Simulation summary

Crystal & Symmetry & Case & Method & Remark & Relaxation volume (charge state +3, electron reservoir at the VBM) [Å3] & Relaxation volume in charge state +3 with the Fermi level at the conduction band minimum [Å3] & (dE_f/dε_∥)_min over orientations, (001) biaxial strain, tension positive, q = +3, E$_F$ = E$_{VBM}$ [meV/%] & Upper bound over defect orientations of the formation energy change per unit tensile biaxial strain in the (001) plane, charge +3, Fermi level at VBM [meV/%] & dE_f/dε for uniaxial stress ∥ [110] (ε > 0 in tension, q = +3, E$_F$ = E$_{VBM}$, min. over orientations) [meV/%] & Formation energy change per unit tensile strain under [110] uniaxial stress, highest value over orientations, q = +3, E$_F$ at the valence band maximum [meV/%] \\
\hline
bixbyite indium(III) oxide & Ia$\bar{3}$ & Si-on-In substitution neighboring a vacancy on the O sublattice, in its lowest form at each charge & DD-r2SCAN & not checked against measurements & -3.5 & 13.6 & 5 & 69 & -54 & 91 \\